DFT results

Compound, Symmetry, Functional, Theoretical E_g^dir [eV], Theoretical band gap with SOC [eV], Theoretical spin-orbit-corrected direct band-gap energy [eV]
SbP₃O₉, "C222₁, No. 20", hybrid DFT (HSE06), 6.19, 5.87, 5.98